## YSc2Rh (#62)
r²SCAN results
crystal density: 5.03 g/cm^3
energy relative to the most stable decomposition products: 23 meV/atom
cohesive energy per atom: 4.93 eV atom⁻¹
electronic density of states at the Fermi level N(EF): 0.93 per eV per atom

## Ta2VIr (#225)
r²SCAN results
crystal density: 16.02 g/cm^3
energy relative to the most stable decomposition products: 114 meV/atom
cohesive energy per atom: 7.36 eV atom⁻¹
electronic density of states at the Fermi level N(EF): 0.28 per eV per atom

## Sr7CaMnTi7O24 (#160)
r²SCAN+U+rVV10 results
crystal density: 5.07 g/cm^3
energy relative to the most stable decomposition products: 11 meV/atom

## Y8Si24O (#6), nonmagnetic calculation
r²SCAN results
crystal density: 4.05 g/cm^3
cohesive energy per atom: 4.90 eV atom⁻¹
electronic density of states at the Fermi level N(EF): 0.303 per eV per atom

## NbNi2B2 (#139)
r²SCAN results
crystal density: 7.98 g/cm^3
energy relative to the most stable decomposition products: 13 meV/atom
cohesive energy per atom: 6.18 eV atom⁻¹
electronic density of states at the Fermi level N(EF): 0.42 per eV per atom

## GeSeS (P21/c)
r²SCAN+rVV10 results
crystal density: 3.95 g/cm^3
energy relative to the most stable decomposition products: 7 meV/atom
cohesive energy per atom: 3.62 eV atom⁻¹
lab value: GeSeS (β): density = 3.6 g/cm³ (phase obtained by shock compression)

## double perovskite Ba2InTaO6
r²SCAN results
crystal density: 7.73 g/cm^3
energy relative to the most stable decomposition products: -71 meV/atom
cohesive energy per atom: 6.13 eV atom⁻¹

## VNiAl (Cmcm)
r²SCAN results
crystal density: 6.07 g/cm^3
energy relative to the most stable decomposition products: 25 meV/atom
cohesive energy per atom: 4.74 eV atom⁻¹
electronic density of states at the Fermi level N(EF): 0.73 per eV per atom